Compound; Symmetry; Theory; Mass per unit volume [g/cm³]; Signed distance to the hull of all other phases (positive above) [meV/atom]
tetragonal SnLaO; P4/nmm; DFT-HSE06; 6.50; -47